| Formula | Space group | Functional | Result |
|---|---|---|---|
| Ag₆(TeO₆)(O₂) | R3̄ | DFT (r2SCAN) | shortest O–O distance 1.33 Å; dNN(Te–O) 1.95 Å; dNN(Ag–O) 2.21 Å |
| Zr₆SbN | R3̄ | DFT (r2SCAN) | dNN(Zr–N) 2.25 Å; dNN(Zr–Sb) 3.11 Å |
| AmCd₃P₃ | P6₃/mmc | DFT (r2SCAN) | dNN(Cd–P) 2.47 Å; dNN(Am–P) 2.92 Å |
| Ca₄Zn₃Ga₅ | Pm | DFT (r2SCAN) | dNN(Zn–Ga) 2.56 Å; shortest Ga–Ga distance 2.62 Å; dNN(Ca–Zn) 3.06 Å; dNN(Ca–Ga) 3.07 Å |
| Mg3IrIn3Ge2 | P-62m | DFT (r2SCAN) | dNN(Ir–In) 2.73 Å; dNN(In–Ge) 2.76 Å; dNN(Mg–Ir) 2.78 Å |
| C16H38N4O4 | P-1 | r²SCAN+rVV10 | dNN(H–O) 0.98 Å; dNN(H–N) 1.01 Å; dNN(C–H) 1.09 Å; dNN(C–O) 1.27 Å |
| K₅Np₃O₁₂ | P6̄2m | DFT (r2SCAN) | dNN(Np–O) 1.87 Å; dNN(K–O) 2.71 Å |
| Rh₄InSb₃ | Pm | DFT (r2SCAN) | dNN(Rh–Sb) 2.59 Å; dNN(Rh–In) 2.67 Å |
| Ca2Pt4Ge3As | P-4m2 | DFT (r2SCAN) | dNN(Pt–Ge) 2.45 Å; dNN(Pt–As) 2.52 Å; dNN(Ca–Ge) 3.28 Å |
| HfTaMo | Amm2 | DFT (r2SCAN) | shortest Mo–Mo distance 2.61 Å; dNN(Ta–Mo) 2.65 Å; dNN(Hf–Ta) 3.11 Å; dNN(Hf–Mo) 3.12 Å |
| Cs₂AgGdBr₆ | Fm3̄m | r²SCAN+rVV10 | dNN(Gd–Br) 2.80 Å; dNN(Ag–Br) 2.81 Å; dNN(Cs–Br) 3.96 Å |
| Ca3Pd5Zn2 | P4/mbm | DFT (r2SCAN) | dNN(Pd–Zn) 2.53 Å; dNN(Ca–Zn) 2.90 Å; dNN(Ca–Pd) 2.97 Å |
| ZnInGaSe₂S₂ | P1 | DFT (r2SCAN) | dNN(Ga–S) 2.29 Å; dNN(Zn–S) 2.34 Å; dNN(Ga–Se) 2.41 Å; dNN(In–S) 2.49 Å |
| MoF5 | C2/m | r²SCAN+U+rVV10 | dNN(Mo–F) 1.82 Å |
| Na₂NiCl₂F₂ | C2/m | r²SCAN+U | dNN(Ni–F) 1.95 Å; dNN(Na–F) 2.23 Å; dNN(Ni–Cl) 2.46 Å |
| Li₂Ba₂CeS₅ | C2/m | DFT (r2SCAN) | dNN(Li–S) 2.33 Å; dNN(Ce–S) 2.67 Å; dNN(Ba–S) 3.11 Å |
| Na₂Sc₂TiSe₆ | C2/m | DFT (r2SCAN) | dNN(Ti–Se) 2.59 Å; dNN(Sc–Se) 2.70 Å; dNN(Na–Se) 2.96 Å |
| Ag₂VCl₅ | Imm2 | r²SCAN+U+rVV10 | dNN(V–Cl) 2.29 Å; dNN(Ag–Cl) 2.64 Å |
| lithium tetrachlorogallate | I4̄ | r²SCAN+rVV10 | dNN(Ga–Cl) 2.19 Å; dNN(Li–Cl) 2.36 Å |
| La₂Pt₄Zn₃Al | P4̄m2 | DFT (r2SCAN) | dNN(Pt–Zn) 2.53 Å; dNN(Pt–Al) 2.55 Å; dNN(La–Zn) 3.23 Å |
| Na3Tl3HgCl8 | R-3m | r²SCAN+rVV10 | dNN(Hg–Cl) 2.70 Å; dNN(Na–Cl) 2.79 Å; dNN(Tl–Cl) 3.17 Å |
| La₃YbCu₂O₈ | P4mm | r²SCAN+U | dNN(Cu–O) 1.97 Å; dNN(Yb–O) 2.26 Å; dNN(La–O) 2.36 Å |
| BaIr₄In₆ | I4̄2m | DFT (r2SCAN) | dNN(Ir–In) 2.62 Å; dNN(Ba–In) 3.46 Å |
| C₅H₅BrN₂ | P2₁/c | r²SCAN+rVV10 | dNN(H–N) 1.01 Å; dNN(C–H) 1.08 Å; dNN(C–N) 1.33 Å; shortest C–C distance 1.37 Å; dNN(C–Br) 1.90 Å |